Task: estimate the DFT (r2SCAN) result for Cd substituting for In (site 3 of 6) in a sheet of In6Ga2TeSe7 (1 in 12).
Answer: net magnetic moment of the simulation cell (spin only) 1 μ_B and maximum atom-resolved spin moment 0.116 μ_B

Task: estimate the hybrid DFT (HSE06) result for Si substituting for C (site 1 of 2) in SrZnC2N4 (space group P21/m) (1 in 8) (remark: doubtful: the cell isn't fully relaxed).
Answer: calculated widest gap in the density of states around EF 3.057 eV and calculated gap between the highest occupied and lowest unoccupied levels 3.057 eV

Task: estimate the DFT (r2SCAN) result for a neutral C interstitial in YTa2N4 (space group Cmcm) (42-atom cell).
Answer: maximum displacement of a host atom from its unrelaxed position 0.733 Å

Q: What does hybrid DFT (HSE06) give for the (001) face of tetragonal titanium indium carbide (Ti4In2C) (space group I41/amd) (12.7 Å thick)?
A: The D(E) averaged from about 0.2 eV below to about 0.2 eV above EF is 0.669 states/eV per atom.